Within HSE06 on r²SCAN geometries, an In atom (neighbours O at 2.07, 2.16, 2.23 and 2.24 Å; nearest metal In at 3.17 Å; 1.92 Å from the defect) with the most spin in its sphere at an O vacancy holding one H (charge 0; as H on metal; the missing O was bonded to 2 In and 1 Zn; nearest metals In at 1.9 Å, In at 2.1 Å, Zn at 2.1 Å, Ga at 3.3 Å and Zn at 3.4 Å) in amorphous InGaZnO4 (cooled at 3 K/ps) (remark: a learned potential made the glass; it may ionize in a larger cell; this form is never the stable one in HSE06) is found to have a s-channel spin population in the atom's projector augmented-wave sphere of 0.132 electrons, a p component of the local spin magnetization in the PAW sphere of 0.051 electrons and a d-orbital spin population in the atom's PAW sphere of 0.005 electrons.